First-principles data

[r2SCAN] OsAl in Pm-3m, silver diffusion via vacancies, substitutional on the Os site, paired with an Os vacancy, chemical potentials limited by the elemental phases or spontaneous vacancy formation, competing compounds neglected (remark: this method missed its lab check; an upper bound; diffusion in real samples may be far faster): activation energy of diffusion with equilibrium vacancies (Os-rich) = 4.26 eV, activation energy of diffusion with equilibrium vacancies (Al-rich) = 3.38 eV
[r2SCAN] TiAl3 in I4/mmm, bismuth diffusion via vacancies, substitutional on the Al site, paired with an Al vacancy, chemical potentials limited by the elemental phases or spontaneous vacancy formation, competing compounds neglected (remark: this method missed its lab check; an upper bound; diffusion in real samples may be far faster): activation energy of diffusion with equilibrium vacancies (Ti-rich) = 2.58 eV, activation energy of diffusion with equilibrium vacancies (Al-rich) = 3.16 eV
[optB86b-vdW on r²SCAN geometries] ZrSi2 in Cmcm, Mo migration by the vacancy mechanism, on Zr's site, paired with a vacancy of Zr, axes c < a < b, rich limits set by the pure elements or spontaneous vacancies, ignoring other compounds (remark: the same calculation in r2SCAN missed its lab check; an upper bound; diffusion in real samples may be far faster): activation energy of diffusion with equilibrium vacancies (Zr-rich) = 7.75 eV, activation energy of diffusion with equilibrium vacancies (Si-rich) = 5.74 eV
[optB86b-vdW on r²SCAN geometries] TaSi2 in P6222, bismuth diffusion via vacancies, substitutional on the Si site, paired with a Si vacancy, chemical potentials limited by the elemental phases or spontaneous vacancy formation, competing compounds neglected (remark: the same calculation in r2SCAN missed its lab check; diffusion in real samples may be far faster): activation energy of diffusion with equilibrium vacancies (Ta-rich) = 1.77 eV, activation energy of diffusion with equilibrium vacancies (Si-rich) = 2.45 eV
[r2SCAN] RhAl in Pm-3m, copper diffusion via vacancies, substitutional on the Rh site, paired with a Rh vacancy, chemical potentials limited by the elemental phases or spontaneous vacancy formation, competing compounds neglected (remark: this method missed its lab check; an upper bound; diffusion in real samples may be far faster): activation energy of diffusion with equilibrium vacancies (Rh-rich) = 5.25 eV, activation energy of diffusion with equilibrium vacancies (Al-rich) = 3.47 eV
[RPBE on r²SCAN geometries] V2AlC in P63/mmc, bismuth diffusion via vacancies, on the Al sublattice, in a pair with one Al vacancy (remark: the same calculation in r2SCAN missed its lab check; may not be converged with the cell's size; diffusion in real samples may be far faster): activation energy of diffusion with equilibrium vacancies (against bulk Al) = 2.89 eV
[optB86b-vdW on r²SCAN geometries] RuAl in Pm-3m, rhodium diffusion via vacancies, substitutional on the Ru site, paired with a Ru vacancy, chemical potentials limited by the elemental phases or spontaneous vacancy formation, competing compounds neglected (remark: the same calculation in r2SCAN missed its lab check; diffusion in real samples may be far faster): activation energy of diffusion with equilibrium vacancies (Ru-rich) = 3.83 eV, activation energy of diffusion with equilibrium vacancies (Al-rich) = 2.57 eV
[optB86b-vdW on r²SCAN geometries] RuSi in Pm-3m, Ta migration by the vacancy mechanism, on Si's site, paired with a vacancy of Si, rich limits set by the pure elements or spontaneous vacancies, ignoring other compounds (remark: the same calculation in r2SCAN missed its lab check; may not be converged with the cell's size; diffusion in real samples may be far faster): activation energy of diffusion with equilibrium vacancies (Ru-rich) = 3.86 eV, activation energy of diffusion with equilibrium vacancies (Si-rich) = 4.46 eV
[RPBE on r²SCAN geometries] MoC in P-6m2, gallium diffusion via vacancies, substitutional on the C site, paired with a C vacancy, chemical potentials limited by the elemental phases or spontaneous vacancy formation, competing compounds neglected (remark: the same calculation in r2SCAN missed its lab check; diffusion in real samples may be far faster): activation energy of diffusion with equilibrium vacancies (Mo-rich) = 3.31 eV, activation energy of diffusion with equilibrium vacancies (C-rich) = 3.67 eV
[PBEsol on r²SCAN geometries] Ru2Al3 in I4/mmm, Be migration by the vacancy mechanism, on Ru's site, paired with a vacancy of Ru, rich limits set by the pure elements or spontaneous vacancies, ignoring other compounds (remark: the same calculation in r2SCAN missed its lab check; diffusion in real samples may be far faster): activation energy of diffusion with equilibrium vacancies (Ru-rich) = 5.15 eV, activation energy of diffusion with equilibrium vacancies (Al-rich) = 3.48 eV
[RPBE on r²SCAN geometries] Ni3Si in Pm-3m, rhodium diffusion via vacancies, substitutional on the Ni site, paired with a Ni vacancy, chemical potentials limited by the elemental phases or spontaneous vacancy formation, competing compounds neglected (remark: the same calculation in r2SCAN missed its lab check; an upper bound; diffusion in real samples may be far faster): activation energy of diffusion with equilibrium vacancies (Ni-rich) = 2.38 eV, activation energy of diffusion with equilibrium vacancies (Si-rich) = 1.82 eV
[r2SCAN] Ni2Si in Pnma, zinc diffusion via vacancies, substitutional on the Ni site, paired with a Ni vacancy, b < a < c setting, chemical potentials limited by the elemental phases or spontaneous vacancy formation, competing compounds neglected (remark: this method missed its lab check; diffusion in real samples may be far faster): activation energy of diffusion with equilibrium vacancies (Ni-rich) = 2.21 eV, activation energy of diffusion with equilibrium vacancies (Si-rich) = 1.42 eV
[optB86b-vdW on r²SCAN geometries] ZrC in Fm-3m, palladium diffusion via vacancies, substitutional on the C site, paired with a C vacancy, chemical potentials limited by the elemental phases or spontaneous vacancy formation, competing compounds neglected (remark: the same calculation in r2SCAN missed its lab check; diffusion in real samples may be far faster): activation energy of diffusion with equilibrium vacancies (Zr-rich) = 3.01 eV, activation energy of diffusion with equilibrium vacancies (C-rich) = 4.19 eV
[r2SCAN] ZrB2 in P6/mmm, Hf migration by the vacancy mechanism, on Zr's site, paired with a vacancy of Zr, rich limits set by the pure elements or spontaneous vacancies, ignoring other compounds (remark: this method missed its lab check; may not be converged with the cell's size; diffusion in real samples may be far faster): activation energy of diffusion with equilibrium vacancies (Zr-rich) = 11.41 eV, activation energy of diffusion with equilibrium vacancies (B-rich) = 8.22 eV
[PBEsol on r²SCAN geometries] TiTaN2 in I41/amd, tin diffusion via vacancies, ordered alloy, substitutional on the N site, paired with a N vacancy (remark: the same calculation in r2SCAN missed its lab check; diffusion in real samples may be far faster): activation energy of diffusion with equilibrium vacancies (against N2) = 3.95 eV
[optB86b-vdW on r²SCAN geometries] NiAl in Pm-3m, Ca migration by the vacancy mechanism, starting from Ca on Ni's site and a vacancy of Ni, whose lowest pair has Ca moved to Al's site, rich limits set by the pure elements or spontaneous vacancies, ignoring other compounds (remark: the same calculation in r2SCAN missed its lab check; may not be converged with the cell's size; an upper bound; diffusion in real samples may be far faster): activation energy of diffusion with equilibrium vacancies (Ni-rich) = 3.42 eV, activation energy of diffusion with equilibrium vacancies (Al-rich) = 2.36 eV